DFT results

KNi2CoO6 (space group C2/c, #15) by r2SCAN+U => κ_ph,a (300 K, r2SCAN+U BTE) 50.90 W/mK, lattice contribution to the thermal conductivity along b at 300 K (Peierls–Boltzmann equation, r2SCAN with a Hubbard U correction) 57.05 W/mK, c-axis lattice thermal conductivity at 300 K from the Boltzmann transport equation with r2SCAN+U 9.72 W/mK, r2SCAN+U Boltzmann-transport lattice thermal conductivity κ_l along the highest-κ direction at 300 K 57.05 W/mK, r2SCAN+U BTE phonon MFP at 50% thermal conductivity accumulation at 300 K 42.0 nm, average κ_L at 300 K without isotope scattering (r2SCAN+U, phonon BTE) 39.05 W/mK
InSb3O6 (space group C2, #5) by r2SCAN+rVV10 => elastic shear modulus 37 GPa, E 93 GPa